Computed values

[harmonic transition-state theory on rev-vdW-DF2] splitting of Al(CH3)3Cl* into Al(CH3)2Cl* + CH3* on the mixed aluminum/rhodium-terminated RhAl(110) surface (remark: this method missed its lab check on barriers): log10 kb (s⁻¹ per site, unit coverages) at 300 °C = 5.3
[harmonic transition-state theory on RPBE//rev-vdW-DF2] the reaction SiHI* → SiI* + H* on Ni-terminated δ-Ni2Si(100) (axes b < a < c) (remark: a bond is so stretched that an adsorbate may be little more than its pieces): log10 kb (s⁻¹ per site, unit coverages) at 300 °C = 12.4
[harmonic transition-state theory on RPBE//rev-vdW-DF2] *CH3C(CH3)C(CH3)CH3 → *CH3C(CH2)C(CH3)CH3 + *H on RuAl(100) (Al-terminated): log10 kb (s⁻¹ per site, unit coverages) at 300 °C = 0.2, log10 of the reactive uptake coefficient per gas-surface collision at T = 300 °C = -18.9
[harmonic transition-state theory on r²SCAN+rVV10//rev-vdW-DF2] reaction TiBr4* + Si* → TiBr3* + SiBr* on Si-terminated C49-TiSi2(021) (axes a < c < b) (remark: the same calculation in rev-vdW-DF2 missed its lab check on barriers; the surface itself rearranges; the path may rise further; only an estimate, as no saddle converged): log10 kb (s⁻¹ per site, unit coverages) at 300 °C = -1.3
[harmonic transition-state theory on RPBE//rev-vdW-DF2] the reaction Ir(acac)3* → Ir(acac)2* + acac* on Ir(111), acac: acetylacetonate (remark: the barrier may be far too high, as the path may not begin at the reactant's lowest pose; DFT didn't follow the whole path): log10 kb (s⁻¹ per site, unit coverages) at 300 °C = -1.6, log10 of the reactive uptake coefficient per gas-surface collision at T = 300 °C = -33.2
[harmonic transition-state theory on RPBE//rev-vdW-DF2] the reaction RhH(CO)4* → RhH(CO)3* + CO* on Rh(111) (remark: the barrier may be far too high, as the path may not begin at the reactant's lowest pose; it probably has a faster way to split): log10 kb (s⁻¹ per site, unit coverages) at 300 °C = 1.6, log10 of the reactive uptake coefficient per gas-surface collision at T = 300 °C = 0.0
[harmonic transition-state theory on r²SCAN+rVV10//rev-vdW-DF2] reaction TaH3Cp2* → TaH3(Cp)* + (Cp)* on Si-terminated TaSi2(10-12) (remark: the same calculation in rev-vdW-DF2 missed its lab check on barriers; the surface itself rearranges; it probably has a faster way to split; DFT didn't follow the whole path): log10 kb (s⁻¹ per site, unit coverages) at 300 °C = -6.4
[harmonic transition-state theory on r²SCAN+rVV10//rev-vdW-DF2] dissociation step *Ru(PF3)5 → *Ru(PF3)4 + *PF3 on O/Ru(0001) with 7.5 O atoms per nm² already on the surface, A = 1.59 nm² (remark: the same calculation in rev-vdW-DF2 missed its lab check on clean surfaces' barriers; an adsorbed state may be short-lived): log10 kb (s⁻¹ per site, unit coverages) at 300 °C = -9.9
[harmonic transition-state theory on optB88-vdW//rev-vdW-DF2] SiH2I2* → SiHI2* + H* on the Si-terminated (10-11) surface of hexagonal MoSi2 (remark: the same calculation in rev-vdW-DF2 missed its lab check on barriers; the surface itself rearranges; an adsorbate has partly split; the saddle is mainly another motion than the bond's breaking; further bonds break past the saddle): log10 kb (s⁻¹ per site, unit coverages) at 300 °C = 2.0
[harmonic transition-state theory on r²SCAN+rVV10//rev-vdW-DF2] AlH3I* + ScI2* → AlH2I* + ScHI2* step on the (111) surface of Al3Sc with mixed Al/Sc termination (remark: the same calculation in rev-vdW-DF2 missed its lab check on barriers; the barrier may be too low, as DFT didn't follow the whole path): log10 kb (s⁻¹ per site, unit coverages) at 300 °C = 8.1
[harmonic transition-state theory on RPBE//rev-vdW-DF2] splitting of Co(PF3)3* into Co(PF3)2* + PF3* on the mixed cobalt/silicon-terminated CoSi(100) surface (remark: a bond is so stretched that an adsorbate may be little more than its pieces; no saddle, as the path falls straight to the products): log10 kb (s⁻¹ per site, unit coverages) at 300 °C = -0.5
[harmonic transition-state theory on r²SCAN+rVV10//rev-vdW-DF2] conversion of adsorbed MoHO2I and adsorbed hydrogen into adsorbed MoO2I and adsorbed H2 on Mo(110) (remark: the same calculation in rev-vdW-DF2 missed its lab check on barriers; a bond is so stretched that an adsorbate may be little more than its pieces; only an estimate, as no saddle converged): log10 kb (s⁻¹ per site, unit coverages) at 300 °C = 10.0
[harmonic transition-state theory on RPBE//rev-vdW-DF2] MoBr3* → MoBr2* + Br* on the Mo/N-terminated β-Mo2N(001) surface (remark: no saddle, as the path falls straight to the products; a reactant or product has no intact minimum): log10 kb (s⁻¹ per site, unit coverages) at 300 °C = 6.5
[harmonic transition-state theory on RPBE//rev-vdW-DF2] reaction Al(CH3CH(CH2)CH3)2(iPr-amd)* → Al(CH3CH(CH2)CH3)2* + iPr-amd* on Al-terminated θ-CuAl2(001), iPr-amd: N,N'-diisopropylacetamidinate: log10 kb (s⁻¹ per site, unit coverages) at 300 °C = 0.0, log10 of the reactive uptake coefficient per gas-surface collision at T = 300 °C = -22.2
[harmonic transition-state theory on r²SCAN+rVV10//rev-vdW-DF2] reaction CH* → C* + H* on Si-terminated TiSi(210) (axes b < c < a) (remark: the same calculation in rev-vdW-DF2 missed its lab check on barriers; the surface itself rearranges): log10 kb (s⁻¹ per site, unit coverages) at 300 °C = 7.5
[harmonic transition-state theory on RPBE//rev-vdW-DF2] the reaction Al(EtCp)I2* → Al(EtCp)I* + I* on Al/Co-terminated CoAl(110) (remark: the barrier may be far too high, as the path may not begin at the reactant's lowest pose): log10 kb (s⁻¹ per site, unit coverages) at 300 °C = 1.9, log10 of the reactive uptake coefficient per gas-surface collision at T = 300 °C = -0.3